Calculated properties

Mg4Al6O12S (I-43m) by DFT-PBE => mass density 2.506 g/cc, average nearest-neighbor distance ⟨dNN⟩ 1.845 Å, lattice parameter a 8.620 Å, mean distance between the magnesium site and the 3 closest atoms 1.994 Å